DFT results

vacancy of N beside a vacancy of N in free-standing monolayer h-BN
functional: rev-vdW-DF2
equilibrium charge state at midgap: 0.00 e

substitutional Cl at the S site in a freestanding 2H-MoS2 monolayer under a tensile biaxial strain of 4%
functional: r²SCAN+rVV10
equilibrium charge state at midgap: 1 e

substitutional C on the S site in freestanding 1T-ZrS2 monolayer
functional: HSE06 hybrid DFT
equilibrium charge state at midgap: 0.00 e
maximum stable defect charge q_max: 2 e
lowest accessible stable charge state q: -2 e

substitutional H on the S site in freestanding 1T-PtS2 monolayer
functional: HSE06 hybrid DFT
equilibrium charge state at midgap: 0.00 e
maximum stable defect charge q_max: 1 e
lowest accessible stable charge state q: -1 e

Fe on W's site in free-standing monolayer 2H-WS2
functional: HSE06 hybrid DFT
remark: a charge is only barely stable
equilibrium charge state at midgap: 0.00 e
maximum stable defect charge q_max: 1 e
lowest accessible stable charge state q: -1 e

interstitial copper within the layer of free-standing single-layer 2H-MoTe2
functional: r²SCAN+rVV10
equilibrium charge state at midgap: 0.00 e

P_S in free-standing monolayer Janus 2H-MoSSe
functional: dielectric-dependent range-separated hybrid r²SCAN
remark: a charge is only barely stable
equilibrium charge state at midgap: -1 e
maximum stable defect charge q_max: 1 e
lowest accessible stable charge state q: -1 e

Hf_W–V_Se complex in free-standing monolayer 2H-WSe2
functional: HSE06 hybrid DFT
equilibrium charge state at midgap: -1 e
maximum stable defect charge q_max: 0.00 e
lowest accessible stable charge state q: -2 e